DFT results

Formula	System	Theory	Remark	Absorption energy (F taken from gaseous HF minus ½ H2, negative if exothermic) [eV]	Energy relative to F on the surface [eV]
Si-terminated PtSi(011) with subsurface interstitial F	a, b, c labelled so that b < a < c, 1.3 F atoms per square nanometre, most stable site no deeper than 2.37 Å	r²SCAN+rVV10 on rescaled rev-vdW-DF2 geometries	the same calculation in rev-vdW-DF2 missed its lab check on pure metals	1.25	3.29